Q: What does DFT (PBEsol) give for Ga2AlP2Sb in Cm, monoclinic?
A: The average distance from the Sb site to its 4 nearest neighbors is 2.613 Å.